crystal  symmetry  case  functional  remark  result
CdSeSnTe  P-6m2, #187  -  LDA  -  density of states within about 0.2 eV of the Fermi energy 0.290 states/eV per atom
EuIn$_2$Si$_2$  P4mm, #99  +2.4% [001] uniaxial strain, lateral dimensions fixed  PBEsol  doubtful: the k-mesh, or the interpolation on it, may be too coarse  density of states within about 0.2 eV of the Fermi energy 0.456 states/eV per atom; spin polarisation near the Fermi level 53.42 %
CuNi  Pmmn, #59  (001) biaxial strain, ε = -0.75%  PW91  -  density of states within about 0.2 eV of the Fermi energy 0.960 states/eV per atom; mean Fermi speed 2.296 10⁵ m/s
Heusler TiFe2Sn  Fm-3m  -1.5% biaxial strain in the (001) plane, other dimensions held  PBE  doubtful  density of states within about 0.2 eV of the Fermi energy 0.105 states/eV per atom
LiPd  P-6m2, #187  -  revPBE  -  density of states within about 0.2 eV of the Fermi energy 0.293 states/eV per atom; mean Fermi speed 7.701 10⁵ m/s
HfSi$_2$Ti  Pmn2$_1$, #31  (001) biaxial strain, ε$_∥$ = -2.25%, ε$_⊥$ = 0  PBE  -  density of states within about 0.2 eV of the Fermi energy 0.279 states/eV per atom; strain energy 19.69 meV per atom; avg. in-plane stress (+ = tension) -9.001 GPa
Ru9Pt  P-6m2  -1.5% biaxial strain in the (10-10) plane  r2SCAN  -  density of states within about 0.2 eV of the Fermi energy 0.821 states/eV per atom; avg. in-plane stress (+ = tension) -10.46 GPa
CNNb$_2$  R-3m, #166  (0001) biaxial strain, ε = +1.2%  PBE  -  density of states within about 0.2 eV of the Fermi energy 0.440 states/eV per atom
TiNiSi4  Amm2  at 2 GPa  LDA  -  density of states within about 0.2 eV of the Fermi energy 0.559 states/eV per atom
GeC  Imm2  -  vdW-DF-cx  -  density of states within about 0.2 eV of the Fermi energy 0.058 states/eV per atom
AsS  Fm-3m  -  PBE  doubtful  density of states within about 0.2 eV of the Fermi energy 0.684 states/eV per atom; mean Fermi speed 11.16 10⁵ m/s
Cl$_2$GeP$_2$Si  Pmm2, #25  -  LDA  -  density of states within about 0.2 eV of the Fermi energy 0.333 states/eV per atom